## Mn2Ge3O8 (P4332)
r²SCAN+U+rVV10 results
calculated band gap: 2.7 eV